Calculated properties

Compound; Case; Functional; Remark; Result
reaction Mo((CH3)3CN)2(N(CH3)2)2* → Mo((CH3)3CN)(N(CH3)2)2* + (CH3)3CN* on Mo(110) precovered with 9.1 H per nm²; 1.75 nm² of surface per periodic cell; harmonic transition-state theory on RPBE//rev-vdW-DF2; "may be too fast, as any rise to the separated fragments isn't counted; the reactant is unbound in this method, so this means little"; "lg(k_fwd/s⁻¹) at 200 °C 8.7; lg(k_fwd/s⁻¹) at 300 °C 9.6; lg(k_fwd/s⁻¹) at 400 °C 10.2"
reaction Ru(acac)* + O* → Ru* + CH3C(O)2CHC(CH3)O* on Ru(10-11); acac: acetylacetonate; harmonic transition-state theory on r2SCAN+rVV10//rev-vdW-DF2; "the same calculation in rev-vdW-DF2 missed its lab check on barriers; close to its periodic image, so may depend on the cell's size; the saddle is only one stage's, and another may be higher; the barrier may be too low, as DFT didn't follow the whole path; DFT didn't follow the whole path; the saddle is mainly another motion than the bond's breaking"; "log10 of the forward rate coefficient in s⁻¹ per surface site at 200 °C, for unit coverages of the reactants -10.1; log10 of the forward rate coefficient in s⁻¹ per surface site at 300 °C, for unit coverages of the reactants -6.1; log10 of the forward rate coefficient in s⁻¹ per surface site at 400 °C, for unit coverages of the reactants -3.4"
surface step CH₃OH* + F* → CH₃O* + HF* on the (111) face of rhodium; -; harmonic transition-state theory on rev-vdW-DF2; "this method missed its lab check on barriers; a lower minimum lies just before the saddle"; "log10 of the forward rate coefficient in s⁻¹ per surface site at 200 °C, for unit coverages of the reactants 12.7; log10 of the forward rate coefficient in s⁻¹ per surface site at 300 °C, for unit coverages of the reactants 12.8; log10 of the forward rate coefficient in s⁻¹ per surface site at 400 °C, for unit coverages of the reactants 12.8"
surface step CHCH(CH)O* + O* → CHCH(C)O* + OH* on the (211) face of iridium; -; harmonic transition-state theory on r2SCAN+rVV10//rev-vdW-DF2; the same calculation in rev-vdW-DF2 missed its lab check on barriers; "log10 of the forward rate coefficient in s⁻¹ per surface site at 200 °C, for unit coverages of the reactants -3.7; log10 of the forward rate coefficient in s⁻¹ per surface site at 300 °C, for unit coverages of the reactants -0.8; log10 of the forward rate coefficient in s⁻¹ per surface site at 400 °C, for unit coverages of the reactants 1.3; log10(k_rev/s⁻¹) at 300 °C, per site at unit coverages 0.2"